First-principles data

r2SCAN+rVV10 run on TiN(100) (Fm-3m)/CaMg2As2(0001) (P-3m1) stack finished: shortest distance across the interface = 2.17 Å, interface dipole potential step ΔV = -0.0944 eV